{"compound": "rhombohedral CS14", "space_group": "R-3m, rhombohedral", "system": "at 0.5 GPa", "method": "DFT-LDA", "remark": "without LO-TO splitting", "highest phonon wavenumber at q = 0 (without LO–TO splitting) [cm⁻¹]": 1532}
{"compound": "orthorhombic Lu6AsS4", "space_group": "Cmcm, orthorhombic", "method": "DFT (PBEsol)", "remark": "without LO-TO splitting", "highest phonon wavenumber at q = 0 (without LO–TO splitting) [cm⁻¹]": 344}
{"compound": "orthorhombic C5H3Br2N", "space_group": "Fmm2, orthorhombic", "method": "BEEF-vdW", "remark": "without LO-TO splitting", "highest phonon wavenumber at q = 0 (without LO–TO splitting) [cm⁻¹]": 3182}
{"compound": "SrPbBi2", "space_group": "P4/mmm", "method": "HSE06 hybrid DFT", "remark": "without LO-TO splitting", "highest phonon wavenumber at q = 0 (without LO–TO splitting) [cm⁻¹]": 121}
{"compound": "trigonal Fe2Ni3Ge", "space_group": "P-3m1, trigonal", "method": "SevenNet-l3i5 (machine-learned potential)", "remark": "without LO-TO splitting", "highest phonon wavenumber at q = 0 (without LO–TO splitting) [cm⁻¹]": 273}
{"compound": "L10 FeNi", "space_group": "P4/mmm, tetragonal", "method": "r2SCAN meta-GGA", "remark": "without LO-TO splitting", "highest phonon wavenumber at q = 0 (without LO–TO splitting) [cm⁻¹]": 305}
{"compound": "trigonal Hf6GaAs2", "space_group": "P3, trigonal", "method": "MACE-MPA-0 (machine-learned potential)", "remark": "without LO-TO splitting", "highest phonon wavenumber at q = 0 (without LO–TO splitting) [cm⁻¹]": 220}
{"compound": "tetragonal Ti2MnPt2CuSn2", "space_group": "P-4m2, tetragonal", "method": "MACE-MPA-0 (machine-learned potential)", "remark": "without LO-TO splitting", "highest phonon wavenumber at q = 0 (without LO–TO splitting) [cm⁻¹]": 244}
{"compound": "orthorhombic Y2ScGaN4", "space_group": "Cmmm, orthorhombic", "method": "DFT (PBEsol)", "remark": "without LO-TO splitting", "highest phonon wavenumber at q = 0 (without LO–TO splitting) [cm⁻¹]": 640}
{"compound": "orthorhombic TlInO2", "space_group": "Ima2, orthorhombic", "method": "MACE-MPA-0 (machine-learned potential)", "remark": "without LO-TO splitting", "highest phonon wavenumber at q = 0 (without LO–TO splitting) [cm⁻¹]": 582}
{"compound": "Mg2HfPb", "space_group": "P4/mmm", "method": "HSEsol", "remark": "without LO-TO splitting", "highest phonon wavenumber at q = 0 (without LO–TO splitting) [cm⁻¹]": 270}
{"compound": "cubic HfNi4Cd", "space_group": "F-43m, cubic", "method": "SevenNet-l3i5 (machine-learned potential)", "remark": "without LO-TO splitting", "highest phonon wavenumber at q = 0 (without LO–TO splitting) [cm⁻¹]": 329}
{"compound": "cubic AlPb2TaO6", "space_group": "Fm-3m, cubic", "method": "MACE-MPA-0 (machine-learned potential)", "remark": "without LO-TO splitting", "highest phonon wavenumber at q = 0 (without LO–TO splitting) [cm⁻¹]": 766}
{"compound": "Zn4AlGaO7", "space_group": "P63/mmc", "method": "MACE-MPA-0+D3(BJ) (machine-learned potential)", "remark": "without LO-TO splitting", "highest phonon wavenumber at q = 0 (without LO–TO splitting) [cm⁻¹]": 667}
{"compound": "Nb2Ti3V4", "space_group": "P-3m1", "method": "HSE06 hybrid DFT", "remark": "without LO-TO splitting", "highest phonon wavenumber at q = 0 (without LO–TO splitting) [cm⁻¹]": 282}
{"compound": "tetragonal Fe2Ru9Ag", "space_group": "P4/mmm, tetragonal", "method": "PET-OMat-S (machine-learned potential)", "remark": "without LO-TO splitting", "highest phonon wavenumber at q = 0 (without LO–TO splitting) [cm⁻¹]": 239}
{"compound": "tetragonal Rh8Ag", "space_group": "I4/mmm, tetragonal", "method": "SevenNet-0 (machine-learned potential)", "remark": "doubtful: it relaxed to a cell whose proportions differ from the given one's by over 8%; without LO-TO splitting", "highest phonon wavenumber at q = 0 (without LO–TO splitting) [cm⁻¹]": 223}
{"compound": "rhombohedral Ti2Mg5", "space_group": "R-3m, rhombohedral", "method": "EAM (force field)", "remark": "without LO-TO splitting", "highest phonon wavenumber at q = 0 (without LO–TO splitting) [cm⁻¹]": 280}
{"compound": "cubic Pb2NbIrO6", "space_group": "Fm-3m, cubic", "method": "r2SCAN meta-GGA", "remark": "without LO-TO splitting", "highest phonon wavenumber at q = 0 (without LO–TO splitting) [cm⁻¹]": 813}
{"compound": "tetragonal K2SeF2Cl4", "space_group": "I4/mmm, tetragonal", "method": "SevenNet-l3i5 (machine-learned potential)", "remark": "without LO-TO splitting", "highest phonon wavenumber at q = 0 (without LO–TO splitting) [cm⁻¹]": 377}
{"compound": "CrRuIr2", "space_group": "P4/mmm", "method": "DFT (PBEsol)", "remark": "without LO-TO splitting", "highest phonon wavenumber at q = 0 (without LO–TO splitting) [cm⁻¹]": 212}
{"compound": "orthorhombic Hf3Ni", "space_group": "Cmcm, orthorhombic", "method": "PET-OMat-S (machine-learned potential)", "remark": "without LO-TO splitting", "highest phonon wavenumber at q = 0 (without LO–TO splitting) [cm⁻¹]": 199}
{"compound": "Rh5Cu2", "space_group": "Immm", "method": "PET-OMat-S (machine-learned potential)", "remark": "without LO-TO splitting", "highest phonon wavenumber at q = 0 (without LO–TO splitting) [cm⁻¹]": 230}
{"compound": "tetragonal UFe2Si2", "space_group": "I4/mmm, tetragonal", "system": "+2.25% biaxial strain in the (001) plane, other dimensions held", "method": "DFT (PBEsol)", "remark": "without LO-TO splitting", "highest phonon wavenumber at q = 0 (without LO–TO splitting) [cm⁻¹]": 452}